Calculated properties

When an unsupported 6-cation-layer Hf0.5Zr0.5O2 (100) slab cleaved from the monoclinic P21/c phase (Hf and Zr in alternate planes, with 1 × (O added as a peroxide) on each face per 27 Å² cell) is calculated with HSE06 on r2SCAN+rVV10 geometries (remark: not checked against measurements; the k-mesh can miss a band edge), the electron affinity (from the bulk band edge, face with the higher vacuum level) is 4.35 eV and the electron affinity (from the bulk band edge, face with the lower vacuum level) is 3.35 eV.
We ran r2SCAN+rVV10 on an unsupported (211) nanosheet comprising 4 cationic layers of antipolar Pbca-ZrO2 (indexed on a 10.1 × 5.3 × 5.1 Å cell, bare) (remark: not checked against measurements; the k-mesh can miss a band edge) and found that its electron affinity (from the bulk band edge, mean of both faces) is 3.08 eV.
We ran r2SCAN+rVV10 on a free-standing (011) film of 5 cation layers cut from polar orthorhombic (Pmn21) HfO2 (indexed on a 3.4 × 5.1 × 3.8 Å cell, with 1 × (F⁻ added on the positive face and O replaced by F on the negative face) per 43 Å² cell) (remark: not checked against measurements; it may have no barrier to the lower form; only metastable; the k-mesh can miss a band edge) and found that its electron affinity (from the bulk band edge, polarization's positive face) is 4.18 eV and its electron affinity (from the bulk band edge, polarization's negative face) is 3.77 eV.
We ran one-shot HSE06 on r2SCAN+rVV10 orbitals and geometries on an unsupported 6-cation-layer slab model of the (111) surface of cubic fluorite CeO2 (Fm-3m) (bare) (remark: not checked against measurements; one-shot gaps come out too wide in this compound; the k-mesh can miss a band edge) and found that its electron affinity (mean of both faces) is 2.76 eV and its calculated band gap (counting any surface states) is 4.41 eV.
When a free-standing (001) film of 3 cation layers cut from anatase (I41/amd) TiO2 (bare) is calculated with HSE06 on r2SCAN+rVV10 geometries (remark: not checked against measurements; the k-mesh can miss a band edge), the electron affinity (from the bulk band edge, mean of both faces) is 4.32 eV.
When a free-standing β-Ga2O3 (010) slab (C2/m phase) with 7 cation layers (indexed on a 12.2 × 3.0 × 5.8 Å cell, bare) is calculated with r2SCAN+rVV10 (remark: not checked against measurements; it may have no barrier to the lower form; only metastable; the k-mesh can miss a band edge), the electron affinity (from the bulk band edge, face with the higher vacuum level) is 4.77 eV and the electron affinity (from the bulk band edge, face with the lower vacuum level) is 4.58 eV.
We ran HSE06 on r2SCAN+rVV10 geometries on a free-standing (0001) film of 6 cation layers cut from layered hexagonal (P63/mmc) AlN (indexed on a 3.3 × 3.3 × 4.1 Å cell, bare) (remark: not checked against measurements; the k-mesh can miss a band edge) and found that its electron affinity (from the bulk band edge, mean of both faces) is 0.66 eV.